DFT results

Compound  Space group  Case  Functional  Remark  Result
the gas-phase reaction RhF5 → RhF4 + F  -  -  r2SCAN-D4//PBE0-D3(BJ)  not checked against measurements  enthalpy of reaction at 298 K 182.3 kJ/mol
Hf0.5Zr0.5O2 (orthorhombic, (100) orientation) on Al2O3 (amorphous)  -  Zr atom (bonded to 6 O at 2.01 to 2.16 Å; 1.6 Å into the orthorhombic Hf0.5Zr0.5O2 from the interface) in a stack  HSE06 ΔSCF  atoms' shifts narrowly missed their lab check; one small model of the interface; the alloy is an ordered stand-in  Zr 3d core-level shift (CLS) from the average BE inside the orthorhombic Hf0.5Zr0.5O2 layer -0.20 eV
Ir(MeCp) adsorbed on Ir(111) precovered with 5.0 O per nm²  -  1.61 nm² surface supercell  rev-vdW-DF2  this method missed its lab check on clean surfaces  formation energy (reference species: Ir(s), CH4(g), H2(g)) 5.34 eV
vacuum-separated Hf0.5Zr0.5O2 (100) slab containing 8 cation planes and constructed from the tetragonal structure (space group P42/nmc)  -  Miller indices referred to a 3.6 × 3.6 × 5.2 Å cell, alternating Hf and Zr planes, 5 H2O adsorbed per 37 Å² cell on each surface  r2SCAN+rVV10  not checked against measurements; some molecules are loosely bound and turn easily; sensitive to the arrangement of H; the k-mesh can miss a band edge  depth of the bulk conduction band minimum below the higher of the two surface vacuum levels 1.40 eV; EA (bulk band edge, lower-vacuum-level surface) 0.74 eV
hexagonal aluminum nitride  No. 186  I2-type BSF on (0001), normal strain of +3% across the plane (positive = tensile), σ_⊥ held at the resulting value and its work included  PBEsol on r2SCAN geometries  -  change in electron potential energy across the fault in the direction of the cation face -0.395 eV
breakdown of CHOH already adsorbed on ruthenium (10-15) into CH* and OH*  -  -  harmonic transition-state theory on r2SCAN+rVV10//rev-vdW-DF2  the same calculation in rev-vdW-DF2 missed its lab check on barriers  log10 of the forward rate coefficient in s⁻¹ at 200 °C 8.4; log10 of the forward rate coefficient in s⁻¹ at 300 °C 9.1; log10 of the forward rate coefficient in s⁻¹ at 400 °C 9.6; log10 of the reverse rate constant in s⁻¹ at 300 °C, per site at unit coverages -5.7
cubic ruthenium aluminide  No. 221  unsupported (111) film with a thickness of 3.01 nm, made, 35 atomic planes, both outermost planes Al, [10-1] transport at 300 K  RPBE on rescaled r2SCAN geometries  not checked against measurements  ballistic conductance normalised to width 34.0 G₀/nm; area-specific ballistic conductance G_bal/A 0.863 ×10¹⁵ S/m²; ballistic G/A as a fraction of the bulk value 0.650; conductivity relative to bulk at the same constant relaxation time 0.418
Ta6 cluster adsorbed on the clean (-111) surface of monoclinic HfO2  -  lowest-energy geometry found, no chemical reaction with the support  GGA-PBEsol  the same calculation in r2SCAN+rVV10 missed its lab check; rests on an intact structure that is metastable against reacting with the surface  binding energy per atom relative to isolated adatoms (positive = bound) 2.74 eV; single-atom removal energy, referenced to an isolated adatom on the surface 3.17 eV; energy cost of dividing into two surface-bound clusters with 4 and 2 atoms 4.12 eV
otherwise H-covered Si(110)  -  reaction SiH2Cl* + H* → SiH2* + HCl(g) (elimination from an adsorbed fragment; the group's Cl leaves with the other site's H, and its Si atom bonds to that site) at two bonded surface atoms (Si-SiH2Cl and Si-H), 1.25 nm² cell  r2SCAN+rVV10  -  length of the newly formed Si-Si bond in the product 2.33 Å
beta-silicon nitride  -  Sn-for-Si substitution, charge -1, spin 1/2, about Cs symmetry, nucleus: N with 2 Si at 1.67 to 1.69 Å and 1 Sn at 2.05 Å, 2.05 Å from the atom with the most spin, mean of 2 alike  PBEsol on HSE06 geometries  this charge is never the stable one  isotropic hyperfine parameter A_iso of ¹⁴N 49.1 MHz; dipolar hyperfine coupling T of ¹⁴N (A∥ = A_iso + 2T) 5.31 MHz; ¹⁴N quadrupole coupling constant e²qQ/h -1.78 MHz; spin-up minus spin-down electron count in the atom's Voronoi cell 0.121 electrons
gas-phase dissociative ionization e⁻ + TeH(iPr) → Te(iPr)⁺ + H + 2 e⁻  -  -  B2GP-PLYP-D3(BJ)//ωB97X-D3(BJ)  not checked against measurements  0 K thermochemical threshold energy 10.66 eV
alpha-aluminum oxide  -  Fe-for-Al substitution, q = +2, 3 unpaired e⁻, directional avg., excl. free-carrier scattering  PBEsol (partly with r2SCAN force constants) + T-matrix and Boltzmann transport  the same calculation in r2SCAN missed its lab check on dopants that give free carriers; the defect's scattering is probably a little low; leaves out scattering by the defect's spin or reorientation  lattice thermal conductivity κ_L (300 K, 1e17 defects/cm³) 36.5 W m-1 K-1; phonon heat conductivity for 1 × 10¹⁸ defects per cubic centimetre at 300 K 36.4 W m-1 K-1; κ_lat(300 K) at a defect concentration of 1×10¹⁹ cm⁻³ 35.7 W m-1 K-1; phonon thermal conductivity at 300 K and a defect density of 1 × 10²⁰ cm⁻³ 31.1 W m-1 K-1; phonon thermal conductivity at 300 K and a defect density of 1 × 10²¹ cm⁻³ 18.9 W m-1 K-1
epsilon-Ti2N  P42/mnm  (101) top surface, current along [010], single crystal with fully diffuse surfaces  r2SCAN + a Boltzmann size-effect model  not checked against measurements; its bulk resistivity comes from a calculation that missed its lab check  ρ_film (5 nm, 295 K) 60.3 μΩ-cm; ρ_film (10 nm, 295 K) 48.7 μΩ-cm; ρ_film (20 nm, 295 K) 42.7 μΩ-cm
alpha-quartz silicon dioxide  -  interstitial Cu atom, net magnetization 0 μB (q = +1), 1 μB (q = 0)  DD-r2SCAN + one-dimensional multiphonon theory with HSE06 coupling  one charge is never the lowest (negative U); one vibration describes it poorly; from an extrapolated curve; near or past the s-wave limit, so it only shows fast capture; such values missed their lab check badly, and real capture can be far faster  σ_n(T = 300 K) for direct multiphonon capture of an electron at a defect of charge +1 1e-11 cm²
reduced-density amorphous InGaZnO4 (ρ = 5.53 g cm⁻³)  -  Ga atom (bonded to 4 O; 2.45 Å from the defect) at interstitial H (charge -1; as H on metal; nearest metals Ga at 1.5 Å, Ga at 2.5 Å, Zn at 2.8 Å, Ga at 3.3 Å and Ga at 3.4 Å)  LAK on r2SCAN geometries  such values missed their lab check; a learned potential made the glass; usually not the lowest form at this charge; includes a lasting rearrangement of the glass  C_Q(⁷¹Ga) 11.7 MHz
180° domain wall parallel to (10-10) in Al0.833Yb0.167N (wurtzite, P6_3mc)  -  IDB* zigzag inversion boundary, a single random decoration of 216 lattice sites  r2SCAN on r2SCAN+rVV10 geometries  not checked against measurements  domain-wall energy 192 mJ/m²; mean domain-wall motion barrier (rigid planar wall, one step) 489 mJ/m²